{"compound": "Ti3Zn2Ga", "space_group": "C2/m, monoclinic", "system": "Si-on-Ga substitution (Si_Ga), 1 in 6", "method": "DFT-LDA", "average DOS within approximately ±0.4 eV of the Fermi level [states/eV per atom]": 0.895}